DFT results

harmonic transition-state theory on RPBE//rev-vdW-DF2 gives the surface reaction SiH₂I₂_ad → SiHI₂_ad + H_ad on Si-terminated MoSi₂(112) (tetragonal phase) in the presence of 6.5 coadsorbed Br per nm² (slab cell with a surface area of 1.24 nm²) (remark: the surface itself rearranges; the layer rearranges into a higher form than its reference, and a lower one may exist; the layer has a lower arrangement that the search missed) a log10 k_b (s⁻¹ per site, unit coverages) at 300 °C of 0.6.
r²SCAN+rVV10 gives 4H-polytype SiC(0001̄) with a single H on each top C atom, after it has adsorbed 2.0 H per nm² (0.98 nm² slab cell) (remark: a rebuilt layer, which a real surface needn't reach; on the hexagonally stacked one of this polytype's two terraces; this method missed its lab check on level shifts) a vacuum-referenced VBM of the slab's upper half of -4.34 eV and a local LUMO energy in the slab's upper half (vacuum level as zero) of -1.41 eV.
rev-vdW-DF2 predicts that a 6-atom W cluster on hydroxylated monoclinic HfO2(-111), with 2.3 terminal OH and 2.3 bridging OH per nm² (unreacted with the surface) (remark: the same calculation in r2SCAN+rVV10 missed its lab check; rests on an intact structure that is metastable against reacting with the surface; a lower structure may have been missed; the program warned about an electronic state; the flat form isn't level) has an energy of the non-flat (heaped or upright) geometry referenced to the flat-lying geometry of -2.79 eV.
DFT-r2SCAN predicts that O(As)-Be(Al) in zinc-blende aluminium arsenide (charge 0, atom: O with 3 Al at 1.92 Å, part of the defect) has an O Bader charge q (ground state) of -1.72 e.
DFT-r2SCAN gives scandium trialuminide (Pm3̄m) (Cu3Au-type (L1_2) structure, isotropic hydrostatic tension) a triaxial modulus 3B (three times the bulk modulus) of 284 GPa.
r²SCAN+rVV10 gives 2L ZnCl₂ (CdI₂-type) in antiparallel AbC AcB stacking (atomic planes listed from the bottom, A/B/C for anions and a/b/c for cations) (remark: rough, as the fitted sliding curve is poor) an interlayer shear frequency ω_S in the rigid-layer model of 17.5 cm^-1.
ωB97M-V/SMD//B3LYP-D4 gives the second transition state in the aqueous cleavage of the Si-Si bond of SiF3-Si(SiH3)2GeH3 (a cluster model of SiGe) by F⁻ (3 further explicit waters, etchant at 1 mol/L, associative path; at this point: Si-O forms) a Si–Si(leaving group) Wiberg bond index of 0.83, an IAO-derived charge of the silicon center of 1.72 e, a leaving-silicon IAO charge of -0.22 e and a Wiberg bond index of the forming Si–O bond of 0.11.
ωB97M-V/SMD//B3LYP-D4 with 12 explicit outer waters predicts that the aqueous equilibrium [Bi(SO4)(H2O)6]⁺ + SO4²⁻ ⇌ [Bi(SO4)2(H2O)6]⁻ (ligand, in any protonation state: sulfate) (remark: this method missed its lab check; the method's mean absolute error on like measurements is 2.5 log units) has a log K for binding at 25 °C of 4.3 and a ΔG° of reaction at 25 °C of -24.5 kJ/mol.
DFT-HSE06 predicts that the point defect Ag(Sn) in rutile tin(IV) oxide (charge 0, spin 1/2, about C2h symmetry, nucleus: O with 1 Ag at 2.03 Å and 2 Sn at 2.07 to 2.09 Å, 2.03 Å from the atom with the most spin, mean of 2 alike) has a smallest-magnitude principal value of the ¹⁷O hyperfine tensor of -7.94 MHz, a ¹⁷O principal hyperfine coupling constant (middle by magnitude) of -8.28 MHz, a ¹⁷O principal hyperfine coupling constant (largest in magnitude) of -28.1 MHz and a core spin-polarisation contribution to A_iso(¹⁷O) of 5.10 MHz.
DFT-r2SCAN predicts that the point defect La(Al) in ordered In₀.₂₅Al₀.₇₅P (P4̄3m) (chemically ordered alloy) has a number of unpaired electrons in the +1 charge state of 1, a number of unpaired electrons in the 0 charge state of 0.0 and an on-site magnetic moment of La in the +1 charge state, integrated over the PAW sphere of 0.07 μB.
DFT-r2SCAN predicts that the tungsten recoil atom in tungsten(IV) sulfide (2H stacking, CN = 6 (S), 150-atom cell, 0 K, cell parameters from r2SCAN+rVV10, launched about 3° from a bond line but away from the bonded atom, 42° off the nearest bond, 47° to c, miss distance 1.3 Å from the S atom 3.8 Å in front, one MD trajectory, 20.6 eV PKA) (remark: not checked against measurements) has an excess energy of the relaxed damaged cell over the undamaged cell of 9.55 eV.
DFT-r2SCAN predicts that a Ga atom (bonded to 4 O at 1.78 to 1.90 Å) in amorphous In-Ga-Zn oxide (In:Ga:Zn = 1:2:1) (defect-free, quenched sample 7) (remark: such values missed their lab check; a learned potential made the glass) has a gallium-71 quadrupolar coupling C_Q of 22.8 MHz and an EFG asymmetry parameter η of 0.78.
r²SCAN+rVV10 on r²SCAN geometries gives an extra Pt atom in amorphous Al2O3 (mean over cells' lowest sites) (remark: not checked against measurements; a learned potential made the glass; charge or spin leaves the guest in some cells; an electronic state is unsure; inside a band) a (+4/+3) thermodynamic transition level above the valence band edge of -0.72 eV.
HSE06 ΔSCF on r²SCAN+rVV10 geometries predicts that a C atom (in C7H9Mn; bonded to 3 C and Mn) of the adsorbed product of the step Si-H* + Mn(EtCp)2 → Si-Mn(EtCp)* + EtCpH on H-terminated Si(100)-(2×1) (one H per dimer atom) (coverage = 0.85/nm2) (remark: not checked against measurements; the free molecule's spin state is unsure; the product may have lower forms) has a C 1s core-level shift with respect to C bound to 4 H atoms in gaseous CH₄ of -1.21 eV.
RPBE on r²SCAN geometries predicts that tungsten interstitial in amorphous Cu₅₀Zr₅₀ (initial guess: largest voids, structure relaxed, mean across sites) (remark: not checked against measurements; a learned potential made the glass; other atoms move most in some hops) has an insertion energy at the transition state of the easiest hop, with respect to bulk W of 2.00 eV.
LC-ωPBE-D3(BJ)/SMD//B3LYP-D4 gives HF-mediated Hf–O bond scission in the HfO₂ model cluster Hf(OH)₃-OHf(OH)₃ in water (microsolvated by 4 extra waters, 1 mol/L etchant, metal binds the entering ligand first) (remark: this method missed its lab check; the change with temperature is unreliable; the metal has fewer neighbors than in many solids, so may react far more easily than its film; the metal may hold too few waters; ωB97M-V's barriers on metals are below measured ones; forms with a further bridge, which can be much lower, were left out) a log10 of the Eyring rate constant per bond (s⁻¹) at 80 °C and 1 M etchant of 4.8.
DFT-r2SCAN gives the O interstitial near the SiO₂/Si(001) interface (model 3) (0.1 Å into the Si from interface 1, bonded to 2 Si at charge 0 and to 2 Si at charge -2, E_F at the Si VBM, vs. O₂ molecules) (remark: one site in one model; not checked against measurements) a ΔH_f (q = 0) of -4.06 eV.
rev-vdW-DF2 predicts that atomic H adsorbed on Rh(211) precovered with 2.2 (MeCp) per nm² (slab cell with a surface area of 1.78 nm²) has a minimum adsorbate–surface H–Rh distance of 1.75 Å.
harmonic transition-state theory on optB88-vdW//rev-vdW-DF2 predicts that the reaction AlCl4* → AlCl3* + Cl* on Al/Ru-terminated RuAl(110) (remark: the same calculation in rev-vdW-DF2 missed its lab check on barriers) has a log10 of the rate constant of the forward reaction in s⁻¹ at 200 °C of 9.3, a log10 of the rate constant of the forward reaction in s⁻¹ at 300 °C of 9.8, a log10 of the rate constant of the forward reaction in s⁻¹ at 400 °C of 10.2 and a log10 k_b (s⁻¹ per site, unit coverages) at 300 °C of 5.8.
rev-vdW-DF2 gives I adatom on the Ni-terminated (100) facet of δ-Ni₂Si, with lattice parameters b < a < c and 5.7 CO per nm² preadsorbed (slab cell with a surface area of 1.05 nm²) (remark: the layer rearranges into a higher form than its reference, and a lower one may exist) a minimum adsorbate–surface I–Ni distance of 2.54 Å.
ωB97M-V/SMD//B3LYP-D4 gives the reaction of the F⁻ anion with Al(NH₂)₂(NH₃)–NHAl(NH₂)₂(NH₃) (model compound for AlN) that cleaves the Al–N linkage in water (microsolvated by 3 extra waters, 1 mol/L etchant, metal binds the entering ligand first) (remark: this method missed its lab check; includes the metal's uptake of water; the metal may hold too few waters; forms with a further bridge, which can be much lower, were left out) a reactant complex (RC) electronic energy relative to infinitely separated reactants of -235.1 kJ/mol, a ΔE_elec of TS1 (Al-F formation) vs. separated reactants of -159.9 kJ/mol, an electronic energy of the 1st intermediate (target bond intact, non-water ligand added to the metal) minus the sum of the electronic energies of the isolated reactants of -225.1 kJ/mol, an electronic energy of the second saddle point (H transfer) relative to the separated-reactant asymptote of -178.1 kJ/mol, a ΔE_el of INT2 vs. separated reactants (scissile bond intact, new non-aqua ligand on the metal) of -208.9 kJ/mol and an electronic energy of the third saddle point (Al-N breaking) relative to the separated-reactant limit of -179.1 kJ/mol.
DFT-r2SCAN gives a Ga atom (neighbours O at 1.86, 1.90, 1.91 and 2.17 Å; nearest metal Zn at 2.82 Å; 1.83 Å from the defect) at an O vacancy with one H 2.4 Å away (charge 0; as H on metal; the missing O was bonded to 1 Ga and 2 Zn; the metals nearest to the vacant site are Zn at 1.6 Å, Ga at 1.8 Å, Ga at 2.7 Å, Zn at 2.9 Å and Zn at 3.4 Å) in amorphous multicomponent oxide with In, Ga and Zn cations in a mole ratio of 1:3:6 (remark: not checked against measurements; a learned potential made the glass; this method's Ga and In couplings were 30 to 70% too small in two measured radicals; the isotropic part lacks core polarization; this form is never the stable one in HSE06) a ⁶⁹Ga isotropic HFC constant of 1045 MHz, a gallium-69 principal hyperfine value of least magnitude of 1006 MHz, a ⁶⁹Ga hyperfine coupling A_yy (intermediate-magnitude principal value) of 1008 MHz and a largest-magnitude ⁶⁹Ga A-tensor principal component of 1122 MHz.
HSE06 on r²SCAN+rVV10 geometries gives vacancy-compensated Ca-substituted B1-GaN (dopant cation fraction 18.8%, 6.25% of N sites empty) (0 GPa, Ga₃₉Ca₉N₄₅ quasirandom supercell, single configuration) (remark: the same calculation in r2SCAN+rVV10 missed its lab check) an energy referenced to the wurtzite polymorph of 472.9 meV per formula unit.
ωB97M-V/SMD//B3LYP-D4 gives the aqueous reaction HOCl + SiH(OH)(SiH3)2 → HCl + Si(OH)2(SiH3)2 (undissociated molecules at 1 mol/L in pure water, no explicit solvent) (remark: checked against only a few measurements) a free energy of reaction ΔG_r (T = 25 °C) of -346.2 kJ/mol and a Δ_rE (electronic) of -354.4 kJ/mol.
RPBE//rev-vdW-DF2 gives Cu(Me-amd) adsorbed on Cu(111) (Me-amd: N,N'-dimethylacetamidinate) (remark: the same calculation in rev-vdW-DF2 missed its lab check on binding energies) a harmonic-oscillator adsorption free energy at 10 Pa, 200 °C of 0.08 eV and a harmonic-oscillator adsorption free energy at 10 Pa, 300 °C of 0.39 eV.
r²SCAN+rVV10 gives the etch step (*F)(*PF)GaF2 → the surface without it + GaF3(g) (GaF3 leaving; once the site has reacted with 3 F2) on clean GaP(110) surface (1.25 nm² slab cell) (remark: not checked against measurements; it's only for a move to another site) a reaction energy to the adsorbed products, before desorption of -0.03 eV.
DFT-HSE06 gives interstitial H in amorphous In-Sn oxide (In:Sn = 5:1) (155-atom sample no. 3, Fermi level at the conduction band minimum, against ½H2) (remark: a learned potential made the glass; not checked against measurements) an E_form (q = +1, most stable site) of -1.75 eV and an energy of formation at the most favourable site (charge -1, only the hydride included at -1) of 1.03 eV.
HSE06//r²SCAN+rVV10 gives the reaction O(surface) + Br2(g) → 2 Br(surface) + 1/2 O2(g) on initially bare α-Al2O3(0001), after replacing 2.9 O per nm² by 2 Br each (1.37 nm² cell) (remark: not checked against measurements; a rebuilt layer, which a real surface needn't reach) an integral reaction energy at this coverage, averaged from zero coverage of -0.01 eV.
HISS predicts that Hᵢ-Vac(O) in ordered Hf₀.₅Zr₀.₅O₂ (Pc) (O site, CN = 2 Hf + 1 Zr, ⟨d⟩ = 2.11 Å, M = 1 μB (q = +2) and 0 μB (q = +1), metastable geometry for q = +1) (remark: one charge is never the lowest (negative U); the pair isn't bound at some charges; such barriers missed their lab check, and real ones can be far lower) has a ΔE_b for electron capture, q = +2 (classical, from potential energy curves along the configuration coordinate) of 0.21 eV and a Marcus electron-capture barrier, q = +2 of 0.14 eV.
PBEsol on rescaled r²SCAN geometries predicts that cleavage on the (111) plane of TaN (Fm-3m) (cut between atomic planes 1.27 Å apart, with Ta outermost on one side and N on the other, reconstructed in a cell of 3.11 × 5.38 Å) (remark: not checked against measurements; in r2SCAN the structure is unstable, or nearly so, even before it's strained; may depend on the slab's thickness; the slab may have begun to change phase, so it may depend on the thickness; the clean faces are a reconstruction, which may need heat to form; the slab has begun to turn into another phase) has a relaxed W_sep (two-surface total, lowest-energy r2SCAN geometry found) of 2.41 J/m².
harmonic transition-state theory on r²SCAN+rVV10//rev-vdW-DF2 predicts that the reaction Al(C2H5)(Cp)* → Al(C2H5)* + (Cp)* on Al-terminated D023-ZrAl3(110) (remark: the same calculation in rev-vdW-DF2 missed its lab check on barriers; no saddle, as the path falls straight to the products) has a log10 of the rate constant of the forward reaction in s⁻¹ at 200 °C of 13.0, a log10 of the rate constant of the forward reaction in s⁻¹ at 300 °C of 13.1, a log10 of the rate constant of the forward reaction in s⁻¹ at 400 °C of 13.1 and a log10 k_b (s⁻¹ per site, unit coverages) at 300 °C of 9.5.
rev-vdW-DF2 predicts that the reaction Hf(MeCp)2(NH)* → Hf(MeCp)(NH)* + (MeCp)* on Hf/N-terminated HfN(100) (remark: this method missed its lab check; an adsorbate's ring lies on the surface, and has nearly left its metal) has a reaction barrier measured from the adsorbed reactant of 0.24 eV.